Formula & Symmetry & System & Method & Remark & ⁸⁹Y isotropic hyperfine coupling constant [MHz] & ⁸⁹Y uniaxial hyperfine constant (A∥ − a_iso)/2 [MHz] \\
\hline
cubic Y₂O₃ & Ia3̄ & aluminum substitutional on yttrium (Al_Y), charge -1, spin 1/2, on the Y site with 6 O at a mean 2.28 Å, about C1 symmetry, nucleus: Y with 6 O at 2.22 to 2.47 Å, with the most spin & HSE06 & hardly checked against measurements for such a metal; the orbital term is left out, and may be large; the isotropic part lacks core polarization & -60.3 & -3.11 \\